First-principles data

crystal; symmetry; system; theory; remark; result
InGaBi2; I-42d; (110) surface, 6.9 Å film; DFT (r2SCAN); -; CBM depth below vacuum 4.2 eV
Sr4SnP; P4/mmm; neutral P-site vacancy (V_P), 24-atom supercell; r²SCAN+SOC; -; density of states N(E) averaged over approximately E_F ± 0.4 eV 0.461 states/eV per atom
Au4In5Sn3; Cm; Ga substituting for In (site 3 of 5), 1 in 15; DFT (r2SCAN); -; substitution energy 0.2 eV
LiAgC2; P-6m2; -; DFT (r2SCAN); -; "unit-cell edge length a 3.773 angstrom; length of lattice vector c 5.316 angstrom; calculated density 3.517 g/cc; ⟨d_NN⟩ 1.695 angstrom; min. internuclear distance 1.239 angstrom"
Mg2GeO4; Fddd; neutral Mg-site vacancy (V_Mg), 28-atom supercell; vdW-DF-cx; -; "total magnetic moment per cell 2 μB; max. atomic spin moment m_s 0.282 μB"
Fe3Al2Si(10-10) surface; P6_3/mmc; t_film = 12.4 Å; hybrid DFT (HSE06); doubtful: it includes the strain energy of another functional's geometry; surface energy per unit area 1.6 J/m²
Mg2MnCl6; C2/m; sheet, N = 2 layers; HISS; -; electron band mass 1.07 m₀
Ti2Ru3Ga(101) surface; P4/mmm; t_film = 11.5 Å; HSE12s; doubtful: it includes the strain energy of another functional's geometry; surface energy per unit area 3.1 J/m²
Co3N; P6_322; -; hybrid DFT (HSE06); doubtful: the cell isn't fully relaxed; "density of states N(E) averaged over approximately E_F ± 0.4 eV 0.204 states/eV per atom; spin polarization around the Fermi energy -69.04 %; max. atomic spin moment m_s 2.110 μB"
CuGaSn2O6; R3; Pb substituting for Ga (Pb_Ga), site fraction 1/4; DFT (r2SCAN); -; "unit-cell edge length a 5.394 angstrom; length of lattice vector c 14.06 angstrom; average distance from the impurity site to the 6 nearest atoms 2.418 angstrom; relative change in mean atomic volume 4.010 %"
RbNaAgSb; P2_1/m; -; PBEsol+D3; -; "theoretical widest DOS gap near the Fermi level E_F 0.588 eV; theoretical occupied-unoccupied gap 0.588 eV"
Ag2InAsTe4; I-4; -; DFT (r2SCAN); -; "unit-cell edge length a 6.564 angstrom; length of lattice vector c 12.60 angstrom"
CaNi2O5(100) surface; Pmmn; t_film = 7.2 Å; r²SCAN+rVV10; doubtful: it includes the strain energy of another functional's geometry; surface energy per unit area 0.8 J/m²
Nb2VW(110) surface; Fm-3m; t_film = 6.7 Å; hybrid DFT (HSE06); doubtful: it includes the strain energy of another functional's geometry; surface energy per unit area 2.7 J/m²
FePd6Zn5(100) surface; C2/m; t_film = 19.6 Å; HISS; -; work function 4.6 eV
NaO2Br(010) surface; P2_1/c; t_film = 17.0 Å; HISS; -; CBM depth below vacuum 1.6 eV